{"formula": "Cu3AsSe2S2", "sg": "C2", "xc": "hybrid DFT (HSE06)", "magnetic moment [μB per atom]": 0.00}
{"formula": "V3ScO9", "sg": "C2/c, no. 15", "xc": "hybrid DFT (HSE06)", "computed band gap [eV]": 4.11}
{"formula": "FeMnZr", "sg": "Imma, no. 74", "xc": "DFT (r2SCAN)", "computed band gap [eV]": 0.00}
{"formula": "(21-31)-oriented Bi13InPd7 surface", "sg": "R3, no. 146", "xc": "RPBE", "adsorption energy of COOH by RPBE [eV]": 0.15, "adsorption energy of HCOO by RPBE [eV]": -0.78, "adsorption energy of COOH less that of HCOO by RPBE [eV]": 0.93}
{"formula": "HfC", "sg": "P63/mmc", "xc": "DFT (r2SCAN)", "energy above competing phases [meV/atom]": 87, "states at Fermi level [per eV per atom]": 0.14}
{"formula": "SnCa3Te4", "sg": "I4/mmm, no. 139", "case": "H interstitial defect (H_i)", "xc": "the study of a defect (r2SCAN+rVV10, against HSE06's band edges)", "defect's formation energy in mid-gap, under the growth that favours it [eV]": 1.77}
{"formula": "TaBa3RbO6", "sg": "R-3c, no. 167", "case": "elements: metals", "xc": "DFT (r2SCAN)", "energy of the cheapest swap of two unlike atoms [eV]": 0.41}
{"formula": "NbCe6O12", "sg": "R-3, no. 148", "xc": "DFT (r2SCAN)", "density [g/cm³]": 6.48, "energy above competing phases [meV/atom]": -15, "cohesive energy [eV/atom]": 7.03, "states at Fermi level [per eV per atom]": 0.92}